First-principles data

[HSE06-D3(BJ)//r2SCAN+rVV10] H-covered Si(001)-2×1, neutral Ga atom on Si's site, 2.36 nm² cell (remark: its electronic state is in doubt; its k-points omit Γ, so the gap may be too wide): calculated gap of the thin slab with its surface states (with Ga in the third atomic layer (under a dimer row)) = 0.21 eV, highest occupied level of the slab (with Ga in the third atomic layer (under a dimer row), relative to vacuum) = -5.37 eV, lowest unoccupied level of the slab (with Ga in the third atomic layer (under a dimer row), relative to vacuum) = -5.15 eV, calculated gap of the thin slab with its surface states (with Ga in the fourth atomic layer (under a dimer row)) = 0.17 eV, highest occupied level of the slab (with Ga in the fourth atomic layer (under a dimer row), relative to vacuum) = -5.27 eV, lowest unoccupied level of the slab (with Ga in the fourth atomic layer (under a dimer row), relative to vacuum) = -5.09 eV
[r2SCAN+rVV10] Au/Ru(0001) (single adatom, B step, triangular microfacet) (remark: the program warned about an electronic state; the slab's magnetism may be an artefact): energy at the lower step edge relative to the terrace = -0.538 eV
[RPBE ΔSCF on r2SCAN+rVV10 geometries] clean Pd(111) surface, surface Pd atom (bonded to 9 Pd, and to 2 Si of the adsorbate; 0.1 Å above the adsorbate-free surface's top heavy atom) beside reacted Si2H6 (split into 2 × SiH (on Pd) and 4 × H (on Pd)), surface concentration Γ = 0.95 nm⁻² (remark: its lab check passed, but had no case like this; other products may be lower): binding energy of the Pd 3d5/2 photoemission line (zero at the Fermi level, calibrated using one measured line) = 336.43 eV, Pd 3d5/2 binding energy shift relative to the substrate peak = 1.34 eV
[r2SCAN on r2SCAN+rVV10 geometries] Si(100)-(2×1), with one OH and one H on each dimer, and every OH on the same side of the row, intact adsorbed 1,2,4-triazole, coverage 0.85 per nm² (remark: the surface is metastable, as it has a lower form): ΔE_vac relative to the adsorbate-free surface = 0.24 eV
[DFT-r2SCAN] Ga-Zn-O in the amorphous phase (Ga:Zn at. ratio 1:1), Ga atom (bonded to 4 O; to 5 O without the defect; 2.29 Å from the defect) at an O vacancy holding one H (charge -1; as H on metal; the missing O was bonded to 2 Ga and 2 Zn; nearest metals Ga at 1.7 Å, Zn at 2.1 Å, Ga at 2.3 Å, Zn at 2.4 Å and Zn at 2.8 Å) (remark: such values missed their lab check; a learned potential made the glass; it may ionize in a larger cell; metals trap two of the electrons): ⁷¹Ga quadrupole coupling constant (C_Q) = -20.3 MHz, electric field gradient asymmetry parameter = 0.68
[r2SCAN ΔSCF on r2SCAN+rVV10 geometries] bare GaAs(110) surface, C atom (bonded to 3 H and C; one of 4 alike) of intact adsorbed Si(OEt)4, surface concentration Γ = 0.74 nm⁻² (remark: its lab check passed, but had no case like this): EB(C 1s) (adsorbate-free surface E_vac = 0, calibrated to one experimental line) = 290.44 eV
[DFT-r2SCAN] In-Ga-O in the amorphous phase (In:Ga at. ratio 3:1), O atom (bonded to 3 In and 1 Ga; 3.82 Å from the defect) at interstitial H (charge +1; as a hydroxyl; nearest metals Ga at 2.5 Å, In at 2.5 Å, Ga at 2.7 Å, In at 2.7 Å and Ga at 3.0 Å) (remark: not checked against measurements; a learned potential made the glass; includes a lasting rearrangement of the glass; without the cell's charged background, about 0.2 eV higher per unit of positive charge; with the core hole its sign may differ): initial-state O 1s core-level binding energy shift relative to the O average in the defect-free film = 0.03 eV, initial-state ΔBE(O 1s) vs. the same atom without the defect = 0.12 eV
[DFT-r2SCAN] non-crystalline In–Ga–Zn oxide with [In]:[Ga]:[Zn] = 1:1:4, O atom (bonded to 2 In and 2 Zn; 3.00 Å from the defect) (the lower in coupling of 2 such) at an O vacancy holding one H (charge +1; as H on metal; the missing O was bonded to 2 In and 2 Zn; nearest metals In at 1.9 Å, Zn at 2.0 Å, Zn at 2.2 Å, In at 3.0 Å and Ga at 3.0 Å) (remark: such values missed their lab check; a learned potential made the glass): ¹⁷O quadrupole coupling constant (C_Q) = -4.08 MHz, electric field gradient asymmetry parameter = 0.62
[DFT-r2SCAN] antipolar orthorhombic (Pbca) HfO2 with Sn on 6.25% of the cation sites, clamped to the polar phase's (001) plane at -2% biaxial strain, in its own lowest orientation, one quasi-random Hf30Sn2O64 cell (remark: not checked against measurements): relative energy with respect to the ferroelectric Pca2_1 film = -39.4 meV per formula unit
[optB88-vdW//rev-vdW-DF2] TaF₅(ads) → TaF₄(ads) + F(ads) on TaSi₂(101̄2) (Si termination, Si precoverage 15.7 nm⁻²), 1.53 nm² surface supercell (remark: the same calculation in rev-vdW-DF2 missed its lab check on clean surfaces' barriers; the surface itself rearranges; the layer rearranges into a lower form than its reference; the layer has a lower arrangement that the search missed; the layer is metastable; the top lies below the separated reactants or products): Ea,rev (from separately adsorbed products) = -0.02 eV
[RPBE on rescaled r2SCAN geometries] Ta₂C in P3̄m1, B bound to the Ta vacancy, B with 1 C and 4 Ta neighbors, incl. vacancy formation, μ_B from α-rhombohedral B, μ_Ta from pure Ta (remark: not checked against measurements): energy of solution ΔE_sol (ZPE not included) = 4.09 eV
[optB86b-vdW on r2SCAN geometries] ZrN in Fm3̄m, vacancy-mediated iron diffusion, replacing nitrogen, with a nitrogen-site vacancy as its partner (remark: not checked against measurements): solute–vacancy binding energy (positive = attractive) = 0.02 eV